Formula & Method & Remark & Thermodynamic threshold energy at 0 K [eV] \\
\hline
the gas-phase dissociative ionization e⁻ + AlH3(SMe2) → AlH3⁺ + Me2S + 2 e⁻ & ωB97M-V//ωB97X-D3(BJ) & not checked against measurements & 11.24 \\